DFT results

Calculations on Co4SiGe [Pmc21] with r²SCAN yield a DOS near E_F (about ±0.4 eV) of 0.706 states/eV per atom, a spin polarisation near the Fermi level of -40.04 % and a largest local spin magnetic moment μ_spin of 1.140 μB.